Simulation summary

| Crystal | Symmetry | Functional | Result |
|---|---|---|---|
| SnF₃ | R3̄, No. 148 | r²SCAN | calculated EP at the smallest direct gap 3.09 eV |
| Lu2C3Cl2 | I4/mmm | r2SCAN+D4 | calculated EP at the smallest direct gap 0.00 eV; calculated offset of the absorption edge above Eg 0.86 eV |